[r2SCAN meta-GGA] orthorhombic La3IrSi2 in Pnma: mean net atomic charge of La from Bader analysis = 1.35 e, mean net atomic charge of Ir from Bader analysis = -1.63 e, mean net atomic charge of Si from Bader analysis = -1.21 e
[r2SCAN+rVV10] monoclinic Tl3Bi2ScTe6 in C2/m: mean net atomic charge of Tl from Bader analysis = 0.46 e, mean net atomic charge of Bi from Bader analysis = 0.84 e, mean net atomic charge of Sc from Bader analysis = 1.70 e, mean net atomic charge of Te from Bader analysis = -0.79 e
[r2SCAN+rVV10] monoclinic Rb3BP2 in C2/c: mean net atomic charge of Rb from Bader analysis = 0.77 e, mean net atomic charge of B from Bader analysis = -1.14 e, mean net atomic charge of P from Bader analysis = -0.58 e
[r2SCAN+rVV10] C10H24CuN4O14 in P-1: mean net atomic charge of N from Bader analysis = -1.24 e, mean net atomic charge of H from Bader analysis = 0.40 e, mean net atomic charge of Cu from Bader analysis = 1.28 e, mean net atomic charge of C from Bader analysis = 1.15 e, mean net atomic charge of O from Bader analysis = -1.24 e
[r2SCAN meta-GGA] monoclinic Sr2Ir2In3 in C2/m: mean net atomic charge of Sr from Bader analysis = 1.34 e, mean net atomic charge of Ir from Bader analysis = -1.49 e, mean net atomic charge of In from Bader analysis = 0.10 e
[r2SCAN meta-GGA] monoclinic Ti6C3ON2 in C2/m: mean net atomic charge of Ti from Bader analysis = 1.81 e, mean net atomic charge of C from Bader analysis = -1.94 e, mean net atomic charge of O from Bader analysis = -1.44 e, mean net atomic charge of N from Bader analysis = -1.79 e
[r2SCAN meta-GGA] orthorhombic YNiB4 in Cmmm: mean net atomic charge of Y from Bader analysis = 1.79 e, mean net atomic charge of Ni from Bader analysis = 0.21 e, mean net atomic charge of B from Bader analysis = -0.50 e
[r2SCAN meta-GGA] orthorhombic V2Co3Pt in Cmmm: mean net atomic charge of V from Bader analysis = 1.03 e, mean net atomic charge of Co from Bader analysis = -0.30 e, mean net atomic charge of Pt from Bader analysis = -1.17 e
[r2SCAN+rVV10] orthorhombic ScPoI in Pmmn: mean net atomic charge of Sc from Bader analysis = 1.68 e, mean net atomic charge of Po from Bader analysis = -1.04 e, mean net atomic charge of I from Bader analysis = -0.64 e
[r2SCAN meta-GGA] hexagonal YPdGa in P-6m2: mean net atomic charge of Y from Bader analysis = 1.74 e, mean net atomic charge of Pd from Bader analysis = -1.27 e, mean net atomic charge of Ga from Bader analysis = -0.47 e
[r2SCAN meta-GGA] SrYPt2Zn2 in P-3m1: mean net atomic charge of Sr from Bader analysis = 1.42 e, mean net atomic charge of Y from Bader analysis = 1.79 e, mean net atomic charge of Pt from Bader analysis = -1.60 e, mean net atomic charge of Zn from Bader analysis = 0.00 e
[r2SCAN meta-GGA] Sc5Sn3Se in P63/mcm: mean net atomic charge of Sc from Bader analysis = 1.47 e, mean net atomic charge of Sn from Bader analysis = -1.97 e, mean net atomic charge of Se from Bader analysis = -1.44 e